reaction Al(CH3CH(CH2)CH3)2* + ZrCp2Cl2* → Al(CH3CH(CH2)CH3)2Cl* + ZrCp2Cl* on Al-terminated D023-ZrAl3(110)
functional: harmonic transition-state theory on r2SCAN+rVV10//rev-vdW-DF2
remark: the same calculation in rev-vdW-DF2 missed its lab check on barriers
log10 of the forward reaction rate per site in s⁻¹ at unit coverages and 200 °C: 4.0
log10 of the forward reaction rate per site in s⁻¹ at unit coverages and 300 °C: 5.2
log10 of the forward reaction rate per site in s⁻¹ at unit coverages and 400 °C: 6.0
log10 kb (s⁻¹ per site, unit coverages) at 300 °C: 2.4

amorphous gallium-zinc oxide (1:5 Ga:Zn), O atom (bonded to 3 Ga; 3.98 Å from the defect) at interstitial H (charge +1; as a hydroxyl; nearest metals Zn at 2.4 Å, Ga at 2.5 Å, Zn at 2.6 Å, Ga at 2.6 Å and Zn at 2.8 Å)
functional: HSE06 on r2SCAN geometries
remark: such values missed their lab check; a learned potential made the glass
nuclear quadrupole coupling constant C_Q of ¹⁷O: 4.46 MHz

alpha-Al2O3, Al-site Hf neighboring the Al vacancy, charge +1, spin 3/2, about C1 symmetry, nucleus: Hf with 6 O at 1.92 to 2.25 Å, part of the defect, 4.34 Å from the atom with the most spin
functional: r2SCAN on HSE06 geometries
remark: the ground state is unsure
Voronoi spin population of the atom: 0.000 electrons

a 5-atom Ni cluster on bare TaC(100), unreacted with the surface
functional: RPBE
remark: the same calculation in r2SCAN+rVV10 missed its lab check
flat-lying to heaped or upright conversion energy: -0.02 eV

amorphous indium-zinc oxide (2:1 In:Zn), In atom (bonded to 5 O; 3.88 Å from the defect) at an O vacancy (charge 0; the missing O was bonded to 4 In; nearest metals In at 1.7 Å, In at 2.4 Å, In at 2.5 Å, In at 2.8 Å and Zn at 3.7 Å)
functional: r2SCAN
remark: such values missed their lab check, which had only other elements; a learned potential made the glass; includes a lasting rearrangement of the glass; the sign means little, as η is near 1
C_Q (e²qQ/h) of ¹¹⁵In: 153 MHz
quadrupolar asymmetry: 0.92

Pb-doped BaTiO3 perovskite (1 Pb replacing Ba per 8 f.u.), fully relaxed, space group R3m
functional: DD-PBE0 on r2SCAN+rVV10 geometries
remark: not checked against measurements
computed band gap: 3.84 eV

ordinary As-As bond with an additional oxygen atom close to the interface between an Al2O3 overlayer and As-terminated GaAs(001), distance from interface 1 1.0 Å, within GaAs, upper (001) face ending in As and adjoining Al2O3
functional: HSE06
remark: one site in one model; the passivant doesn't stay bonded at the defect; the defect moves or rebonds away from this site; includes a wider rearrangement of the stack; not checked against measurements
E_bind of O (isolated-atom reference, positive = stable against loss of the atom), same charge 0 with and without the atom: 4.84 eV
E_bind of O (isolated-atom reference, positive = stable against loss of the atom), same charge -1 with and without the atom: 5.17 eV
binding energy (BE) relative to gas-phase atomic O (EF − E_VBM = 0 in GaAs, positive means bound): 4.84 eV
binding energy relative to an isolated O atom with the Fermi level at midgap of GaAs (positive = bound): 4.84 eV

amorphous phase of In-Ga-Zn-O with 2:1:2 cation stoichiometry, O atom (bonded to 1 In, 1 Ga and 1 Zn; 3.30 Å from the defect) at interstitial H (charge -1; as a hydroxyl; nearest metals Zn at 2.3 Å, Zn at 2.4 Å, In at 2.4 Å, Zn at 2.5 Å and Ga at 3.3 Å)
functional: LAK on r2SCAN geometries
remark: such values missed their lab check; a learned potential made the glass; it may ionize in a larger cell; metals trap two of the electrons, and in HSE06 such forms are almost never as stable as charge +1
nuclear quadrupole coupling constant C_Q of ¹⁷O: 3.83 MHz